[PBEsol] orthorhombic Co2NiSi6(100) surface (No. 71), d_slab = 5.7 Å: mean nearest-neighbour (NN) spacing = 2.285 Å, slab thickness between the outermost nuclei = 3.759 Å, minimum interatomic distance = 2.271 Å
[r2SCAN] PbSnSeTe (R3m), (11-20) surface, 4.4 Å film: mean nearest-neighbour (NN) spacing = 2.827 Å, slab thickness between the outermost nuclei = 2.110 Å, minimum interatomic distance = 2.746 Å
[PBE] tetragonal Hg2Cd3SeTe4(100) surface (No. 119), d_slab = 9.3 Å: mean nearest-neighbour (NN) spacing = 2.768 Å, slab thickness between the outermost nuclei = 7.874 Å, minimum interatomic distance = 2.627 Å
[PBE+D3(BJ)] rhombohedral Al2CuS4 (No. 160), ultrathin sheet, 2 monolayers: mean nearest-neighbour (NN) spacing = 2.258 Å, thickness d from the bottommost to the topmost atom = 20.97 Å, mean layer spacing = 11.87 Å
[PBE+D3(BJ)] 2H-NbS2, ultrathin sheet, 2 monolayers: mean nearest-neighbour (NN) spacing = 2.467 Å, thickness d from the bottommost to the topmost atom = 9.130 Å, mean layer spacing = 5.995 Å
[LDA] cuprite-type Ag2O (Pn-3m), (111) surface, 10.7 Å film: mean nearest-neighbour (NN) spacing = 2.010 Å, slab thickness between the outermost nuclei = 9.316 Å, minimum interatomic distance = 1.984 Å
[r2SCAN] half-Heusler CoZrSb(110) surface, d_slab = 6.5 Å: mean nearest-neighbour (NN) spacing = 2.533 Å, slab thickness between the outermost nuclei = 4.554 Å, minimum interatomic distance = 2.458 Å
[r2SCAN] orthorhombic ordered NbAs0.5P0.5(010) surface (No. 44), d_slab = 11.9 Å: mean nearest-neighbour (NN) spacing = 2.530 Å, slab thickness between the outermost nuclei = 10.42 Å, minimum interatomic distance = 2.467 Å
[PBE+D3(BJ)] MoReS4 (Pm), sheet, 1 layer: mean nearest-neighbour (NN) spacing = 2.389 Å, thickness d from the bottommost to the topmost atom = 3.310 Å, unit-cell edge length a = 3.097 Å, b-axis lattice constant = 5.488 Å
[PBEsol] thortveitite-type Cd2As2O7(110) surface (No. 12), d_slab = 16.4 Å: mean nearest-neighbour (NN) spacing = 1.809 Å, slab thickness between the outermost nuclei = 15.52 Å, minimum interatomic distance = 1.700 Å
[PBEsol] rhombohedral Ni2LaSi(11-20) surface (No. 166), d_slab = 6.0 Å: mean nearest-neighbour (NN) spacing = 2.425 Å, slab thickness between the outermost nuclei = 4.183 Å, minimum interatomic distance = 2.267 Å
[PBEsol] WP, (100) film, about 8 Å thick, with N for the outermost P: mean nearest-neighbour (NN) spacing = 2.213 Å, thickness d from the bottommost to the topmost atom = 7.654 Å, nearest-neighbour distance from a substitution site to the rest of the slab = 1.927 Å
[PBE] Bi-I(11-20) surface, d_slab = 13.7 Å: mean nearest-neighbour (NN) spacing = 3.058 Å, slab thickness between the outermost nuclei = 11.28 Å, minimum interatomic distance = 3.048 Å
[PBEsol] trigonal Al3CuTi(11-20) surface (No. 156), d_slab = 8.3 Å: mean nearest-neighbour (NN) spacing = 2.556 Å, slab thickness between the outermost nuclei = 6.540 Å, minimum interatomic distance = 2.375 Å
[PBE] triclinic CuCoAs4(110) surface (No. 2), d_slab = 11.6 Å: mean nearest-neighbour (NN) spacing = 2.366 Å, slab thickness between the outermost nuclei = 9.213 Å, minimum interatomic distance = 2.274 Å
[r2SCAN+D3(BJ)] trigonal Sn2GeSe6 (No. 162), ultrathin sheet, layer number N = 1: mean nearest-neighbour (NN) spacing = 2.605 Å, thickness d from the bottommost to the topmost atom = 3.093 Å, unit-cell edge length a = 6.490 Å
[PBE] bcc In(110) surface, d_slab = 10.8 Å: mean nearest-neighbour (NN) spacing = 3.228 Å, slab thickness between the outermost nuclei = 7.868 Å, minimum interatomic distance = 3.199 Å
[PBEsol] monoclinic Ni2Fe3(110) surface (No. 12), d_slab = 7.5 Å: mean nearest-neighbour (NN) spacing = 2.331 Å, slab thickness between the outermost nuclei = 6.652 Å, minimum interatomic distance = 2.277 Å
[PBE] hexagonal MgTe(10-10) surface (No. 186), d_slab = 4.0 Å: mean nearest-neighbour (NN) spacing = 2.734 Å, slab thickness between the outermost nuclei = 2.662 Å, minimum interatomic distance = 2.732 Å
[PBEsol] B4 MgSe(10-10) surface, d_slab = 3.7 Å: mean nearest-neighbour (NN) spacing = 2.493 Å, slab thickness between the outermost nuclei = 1.780 Å, minimum interatomic distance = 2.493 Å
[PBE] orthorhombic BiSeI(010) surface (No. 62), d_slab = 8.4 Å: mean nearest-neighbour (NN) spacing = 2.802 Å, slab thickness between the outermost nuclei = 7.122 Å, minimum interatomic distance = 2.665 Å
[PBE+D3(BJ)] monoclinic ordered MoS1.5Se0.5 (No. 6), ultrathin sheet, layer number N = 1: mean nearest-neighbour (NN) spacing = 2.421 Å, thickness d from the bottommost to the topmost atom = 3.540 Å, unit-cell edge length a = 3.184 Å, b-axis lattice constant = 11.01 Å
[PBEsol] cubic Cu(001) surface (No. 225), d_slab = 8.9 Å: mean nearest-neighbour (NN) spacing = 2.491 Å, slab thickness between the outermost nuclei = 7.074 Å, minimum interatomic distance = 2.485 Å
[PBE] rhombohedral TaTiSi2(11-20) surface (No. 166), d_slab = 5.4 Å: mean nearest-neighbour (NN) spacing = 2.504 Å, slab thickness between the outermost nuclei = 3.989 Å, minimum interatomic distance = 2.406 Å